First-principles data

crystal & symmetry & case & functional & remark & result \\
\hline
NbHfCN & R3m, #160 & - & HSE06 & - & calculated band-gap energy 0.00 eV \\
MoCu2Al & Cmmm & - & PBEsol & - & density of states within about 0.4 eV of the Fermi energy 0.307 states/eV per atom; highest zone-center phonon frequency of the computed cell 368.2 1/cm \\
AlCrBi$_{2}$O$_{6}$ & R3, #146 & constrained to the Bi$_{2}$CrGaO$_{6}$ lattice & HSE06 & - & calculated band-gap energy 3.63 eV \\
In4As3Bi & P-43m & - & MACE-MPA-0 (machine-learned potential) & - & E$_{f}$ -0.15 eV/atom \\
BaMnSO & P21/m & +2% biaxial strain in the (010) plane & HSE06 & - & length of lattice vector a 4.171 Å; lattice constant b 6.117 Å; c-axis length 6.927 Å; crystallographic density D$_{x}$ 4.735 g/cm^3; average nearest-neighbor distance 2.349 Å; shortest Mn nearest-neighbour distance 1.986 Å \\
AlCdCuS$_{3}$ & Cm, #8 & - & PBEsol+U & - & effective mass of electrons 0.19 m0 \\
SnCuY$_{2}$ & P4/mmm, #123 & constrained to the Y$_{2}$AgSn lattice & r2SCAN & - & average nearest-neighbor distance 3.213 Å; average nearest-neighbor distance at the 14-coordinate Cu site 3.424 Å \\
SrMg2N2 & P-3m1 & +2% biaxial strain in the (0001) plane & r2SCAN & - & strain energy E$_{s}$ 7.639 meV/atom; average in-plane stress (tensile positive) 4.203 GPa \\
Cd$_{4}$S$_{2}$SeTe & R3m, #160 & - & r2SCAN & - & orientationally averaged effective hole mass (harmonic average) 0.264 m0 \\
NiPdGe & P4/nmm, #129 & +1% [110] uniaxial strain & r2SCAN+rVV10 & - & density of states within about 0.2 eV of the Fermi energy 0.160 states/eV per atom; strain energy E$_{s}$ 0.870 meV/atom; uniaxial normal stress (compression negative) 2.070 GPa \\
TiNbN2 & I41/amd & - & r2SCAN+rVV10 & - & density of states within about 0.2 eV of the Fermi energy 0.445 states/eV per atom \\
Zn$_{4}$HgCdSe$_{6}$ & P3m1, #156 & - & PBEsol & - & wavenumber of the lowest-lying optical phonon at the Brillouin zone centre (negative if imaginary) 19.76 1/cm \\
CsCl-type InRh & - & -0.8% (110) biaxial strain & r2SCAN & without LO-TO splitting & top zone-centre optical mode 187 1/cm \\
Ga$_{2}$InSc$_{6}$S$_{3}$ & C2/m, #12 & - & r2SCAN & - & V/N 19.8 Å³ per atom \\
OsSi$_{4}$P$_{4}$ & P1, #1 & -3% [010] uniaxial strain & PET-OMat-S+D3(BJ) (machine-learned potential) & - & V/N 16.3 Å³ per atom \\
2H delafossite AlAuO$_{2}$ & - & - & LDA & - & E$_{f}$ -2.16 eV/atom \\
Rh$_{6}$TaHf & P4/mmm, #123 & - & BEEF-vdW & - & V/N 15.2 Å³ per atom \\
HfBa$_{2}$OS$_{3}$ & Immm, #71 & - & MACE-MPA-0 (machine-learned potential) & - & V/N 24.4 Å³ per atom \\
Mg4ScAg & P4/mmm & - & SCAN & - & E$_{f}$ -0.13 eV/atom \\
TaCa$_{2}$N$_{3}$ & C2/c, #15 & - & r2SCAN & - & V/N 15.3 Å³ per atom \\
ZnCdMg$_{2}$Te$_{2}$Se$_{2}$ & Pmm2, #25 & - & r2SCAN+D3(BJ)-ATM & - & V/N 28.8 Å³ per atom \\
Al$_{2}$PtCo & P2$_{1}$, #4 & - & TM & doubtful: it includes the strain energy of another functional's geometry & energy relative to the composition-weighted average of PtAl and CoAl in their P213 forms 7.879 meV/atom \\
CuAg$_{2}$ & P4/nmm, #129 & - & r2SCAN & - & V/N 15.3 Å³ per atom \\
Ga$_{3}$SrSi & I4mm, #107 & - & HSE06 & - & single-crystal elastic constant C11 60.66 GPa; single-crystal elastic constant C12 75.76 GPa; single-crystal elastic constant C13 36.03 GPa; single-crystal elastic constant C33 115.2 GPa; single-crystal elastic constant C44 48.22 GPa \\